We ran the study of doping limits (r²SCAN, against HSE06's band edges) on chalcopyrite MgSnSb2 and found that its upper limit of the Fermi level under n-type doping, measured down from the CBM is -0.08 eV and its VBM-referenced Fermi energy at the hole-doping limit is 0.17 eV.

We ran r2SCAN on TcIr3 (P63/mmc, no. 194) and found that its V/N is 14.1 A^3/atom.

We ran r2SCAN on Ba2In (Pnma, no. 62) (remark: the magnetic order is undecided) and found that its magnetic moment is 0.17 μB/atom.

We ran r2SCAN on ordered NiGe0.75Si0.25 (P21/m, no. 11) and found that its ΔEf is -0.31 eV atom⁻¹.

When AgMgInSe3 (130) (C2221, no. 20) is calculated with r2SCAN, the VBM depth below vacuum (semi-local functional) is 5.91 eV and the electron affinity χ from a semilocal functional is 4.72 eV.

When LuScIr2 (P4/mmm) is calculated with r2SCAN, the signed spin polarisation of the current (majority +, minority −) is 0.00 %, the minimum plasma frequency over all directions is 3.89 eV, the plasma frequency maximized over polarization directions is 5.25 eV, the ρλ product is 19.1 10⁻¹⁶ Ω m², the best-axis ρλ product is 11.5 10⁻¹⁶ Ω m² and the resistivity–mean free path product along the least favorable axis is 28.4 10⁻¹⁶ Ω m².

We ran r2SCAN on a neutral palladium vacancy defect (VPd) in LuPdIn (P-62m, no. 189) and found that its vacancy-induced change in total magnetic moment is 0.00 Bohr magnetons.

When Ho3Er3MnBi2 (P-62m, no. 189) is calculated with r2SCAN (remark: 4f moments left out), the largest local moment is 3.69 Bohr magnetons, the saturation magnetization is 0.05 T, the magnitude of the spin polarization at the Fermi level is 11 % and the energy of the lowest non-ferromagnetic order relative to the ferromagnetic state is 67 meV per magnetic atom.

We ran r²SCANh on Bi17Sc6SbO36 (P1, no. 1) and found that its V/N is 16.1 A^3/atom.

When germanium(IV) sulfide (GeS2) (P21/c, no. 14) is calculated with HSE06+D3, the theoretical VBM–CBM gap is 3.31 eV. When GeS2 (amorphous) is measured, the optical gap is 3.2 eV (298 K, approximate).

When gold replacing copper (AuCu) in Cu2CdGeTe3Se (Cm, no. 8) is calculated with the study of a defect (r²SCAN+rVV10, against HSE06's band edges), the ΔHf of the defect at EF = E_VBM + Eg/2 in its most favorable growth limit is 0.41 eV.

We ran r²SCAN+U on a neutral oxygen vacancy defect (VO) in TiNbSbO6 (P-1, no. 2) (μ_O at the O-rich limit) and found that its defect formation energy is 4.55 eV.